a-HfO2/a-SiO2 stack, Hf atom (bonded to 4 O at 1.95 to 2.09 Å and 2 F at 2.11 to 2.24 Å; bonded to the added F; 0.6 Å into the amorphous HfO2 from the interface) at an O vacancy with added 2 F (charge 0; 0.8 Å into the amorphous HfO2 from the interface) in a stack / PBEsol ΔSCF on HSE06 geometries (remark: atoms' shifts narrowly missed their lab check; one small model of the interface; includes a wider rearrangement of the stack; the frozen core made Hf's shifts 21% too large in test molecules) / core-level Hf 4f binding-energy shift (relative to the mean line inside the amorphous HfO2 without the defect): 0.58 eV / initial-state part of the Hf 4f shift (relative to the mean line inside the amorphous HfO2 without the defect): 0.30 eV / final-state (screening) part of the Hf 4f shift (relative to the mean line inside the amorphous HfO2 without the defect): 0.28 eV